Calculated properties

Crystal; Case; Functional; Remark; d_min(Ta–H) [Å]; d_max(Ta–H) [Å]; Minimum Ta–Ta bond length [Å]; Ta-Ta bond length (max) [Å]; Ta–C bond length to the adsorbate [Å]
bare Ta(110); "surface Ta atom (bonded to 2 H and 10 Ta, and to 2 C of the adsorbate; 0.2 Å above the adsorbate-free surface's top heavy atom) beside reacted MgCp2 (split into C10H8Mg (on Ta) and 2 × H (on Ta)), coverage 0.81 per nm²"; r2SCAN+rVV10; other products may be lower; 1.99; 2.00; 2.85; 3.36; 2.52